Computed values

HSE06 on r²SCAN geometries run on a-InGaZnO4, Zn atom (bonded to 5 O at 1.96 to 2.30 Å), defect-free, quenched sample 3 (remark: such values missed their lab check; a learned potential made the glass) finished: C_Q(⁶⁷Zn) = 26.4 MHz
LAK on r²SCAN geometries run on amorphous In-Ga-Zn oxide (In:Ga:Zn = 1:1:4), Zn atom (bonded to 5 O; to 4 O without the defect; 3.02 Å from the defect) at an O vacancy (charge 0; the missing O was bonded to 4 Zn; nearest metals Zn at 1.7 Å, Zn at 1.9 Å, Zn at 1.9 Å, Zn at 3.0 Å and In at 3.4 Å) (remark: such values missed their lab check; a learned potential made the glass) finished: C_Q(⁶⁷Zn) = 39.4 MHz
r²SCAN with semicore states run on amorphous In-Ga-Zn-O (In:Ga:Zn = 1:3:6), Zn atom (bonded to 4 O at 1.95 to 2.05 Å), defect-free, quenched sample 2 (remark: such values missed their lab check; a learned potential made the glass; the sign means little, as η is near 1) finished: C_Q(⁶⁷Zn) = -7.4 MHz
HSE06 on r²SCAN geometries run on In-Zn-O in the amorphous phase (In:Zn at. ratio 1:1), Zn atom (bonded to 4 O; 3.30 Å from the defect) at an O vacancy holding one H (charge +1; as H on metal; the missing O was bonded to 1 In and 3 Zn; nearest metals Zn at 1.9 Å, Zn at 2.0 Å, Zn at 2.1 Å, Zn at 2.7 Å and In at 3.0 Å) (remark: such values missed their lab check; a learned potential made the glass; includes a lasting rearrangement of the glass; the sign means little, as η is near 1) finished: C_Q(⁶⁷Zn) = -18.1 MHz
LAK on r²SCAN geometries run on amorphous Ga-Zn oxide (Ga:Zn = 1:1), Zn atom (bonded to 4 O at 1.84 to 2.33 Å), defect-free, quenched sample 2 (remark: such values missed their lab check; a learned potential made the glass) finished: C_Q(⁶⁷Zn) = -38.3 MHz
DFT (r2SCAN) run on amorphous In-Ga-Zn-O (In:Ga:Zn = 5:1:6), Zn atom (bonded to 4 O; 3.37 Å from the defect) at interstitial H (charge -1; as a hydroxyl; nearest metals Zn at 2.4 Å, In at 2.6 Å, In at 2.8 Å, In at 2.9 Å and In at 3.1 Å) (remark: such values missed their lab check; a learned potential made the glass; metals trap two of the electrons, and in HSE06 such forms are almost never as stable as charge +1; includes a lasting rearrangement of the glass) finished: C_Q(⁶⁷Zn) = 21.8 MHz, EFG tensor asymmetry = 0.68
HSE06 on r²SCAN geometries run on amorphous In-Ga-Zn-O (In:Ga:Zn = 4:2:3), Zn atom (neighbours O at 1.92, 2.01, 2.05, 2.12 and 2.32 Å; nearest metal Zn at 3.03 Å; 2.64 Å from the defect) at interstitial H (charge +1; as a hydroxyl; nearest metals Zn at 2.3 Å, Zn at 2.6 Å, Zn at 2.7 Å, In at 2.8 Å and In at 2.8 Å) (remark: such values missed their lab check; a learned potential made the glass) finished: C_Q(⁶⁷Zn) = 40.9 MHz, EFG tensor asymmetry = 0.50
HSE06 on r²SCAN geometries run on amorphous Ga-Zn oxide (Ga:Zn = 1:5), Zn atom (bonded to 4 O; to 5 O without the defect; 2.71 Å from the defect) at an O vacancy holding one H (charge +1; as H on metal; the missing O was bonded to 4 Zn; nearest metals Zn at 1.7 Å, Zn at 2.1 Å, Zn at 2.7 Å, Zn at 2.7 Å and Ga at 3.2 Å) (remark: such values missed their lab check; a learned potential made the glass) finished: C_Q(⁶⁷Zn) = 20.8 MHz
HSE06 on r²SCAN geometries run on In-Zn-O in the amorphous phase (In:Zn at. ratio 1:2), Zn atom (bonded to 4 O; 2.57 Å from the defect) at an O vacancy holding two H (charge +2; as one H on metal and a hydroxyl; the missing O was bonded to 2 In and 2 Zn; nearest metals Zn at 2.0 Å, In at 2.1 Å, In at 2.6 Å, Zn at 3.0 Å and Zn at 3.0 Å) (remark: such values missed their lab check; a learned potential made the glass) finished: C_Q(⁶⁷Zn) = 14.2 MHz
LAK on r²SCAN geometries run on amorphous In-Ga-Zn-O (In:Ga:Zn = 3:1:1), Zn atom (bonded to 4 O at 1.99 to 2.08 Å), defect-free, quenched sample 4 (remark: such values missed their lab check; a learned potential made the glass) finished: C_Q(⁶⁷Zn) = 11.1 MHz
HSE06 on r²SCAN geometries run on amorphous In-Ga-Zn-O (In:Ga:Zn = 2:1:3), Zn atom (bonded to 4 O; 3.77 Å from the defect) at an O vacancy (charge 0; the missing O was bonded to 2 In, 1 Ga and 1 Zn; nearest metals In at 1.9 Å, In at 2.2 Å, Ga at 2.4 Å, Zn at 3.0 Å and Zn at 3.4 Å) (remark: such values missed their lab check; a learned potential made the glass; includes a lasting rearrangement of the glass) finished: C_Q(⁶⁷Zn) = -34.3 MHz
HSE06 on r²SCAN geometries run on amorphous In-Zn oxide (In:Zn = 1:3), Zn atom (bonded to 4 O; 3.99 Å from the defect) (the lower in coupling of 2 such) at an O vacancy holding one H (charge -1; as H on metal; the missing O was bonded to 1 In and 3 Zn; nearest metals Zn at 1.5 Å, Zn at 1.7 Å, Zn at 1.8 Å, Zn at 2.6 Å and Zn at 2.9 Å) (remark: such values missed their lab check; a learned potential made the glass; metals trap two of the electrons, and in HSE06 such forms are almost never as stable as charge +1) finished: C_Q(⁶⁷Zn) = -21.5 MHz